DFT results

| formula | space group | method | remark | magnetic moment [μB per atom] |
|---|---|---|---|---|
| cubic BaSnO3 | Pm-3m | r2SCAN meta-GGA | - | 0.00 |
| Nb36OsSi23 | Pmm2 | r2SCAN meta-GGA | - | 0.00 |
| Ti3SbH | Pm-3m | r2SCAN meta-GGA | - | 0.00 |
| LaNi3Ge2 | P6_3/mmc | r2SCAN meta-GGA | - | 0.00 |
| YPt7Sb2 | I4/mmm | r2SCAN meta-GGA | - | 0.00 |
| Sr3MnTi2O9 | P4/mmm | r2SCAN meta-GGA | - | 0.00 |
| Sc2SnTe4 | Pnma | r2SCAN+rVV10 | - | 0.00 |
| TbNi4Cu | Cmmm | DFT (PBEsol) | 4f moments left out | 0.00 |
| Cu16Hg7IrSi8Te24S8 | Cm | r2SCAN+rVV10 | - | 0.00 |
| Sc6FeCu5 | Immm | r2SCAN meta-GGA | - | 0.00 |
| Ac2Sn3 | P-1 | r2SCAN meta-GGA | - | 0.00 |
| Li2PbSiO4 | P3_121 | r2SCAN meta-GGA | - | 0.00 |
| beta-platinum dioxide | Pnnm | r2SCAN+rVV10 | - | 0.00 |
| Zr4FeN2 | Cmcm | r2SCAN meta-GGA | - | 0.00 |
| perovskite CdVO3 | Pnma | r2SCAN meta-GGA | the magnetic order is undecided | 0.20 |
| ScAgSn | P-62m | r2SCAN meta-GGA | - | 0.00 |